NiSiO$_3$ (No. 15) was studied in r2SCAN+U, where its distance from the holes' edge to the other spin's equals 0.00 eV.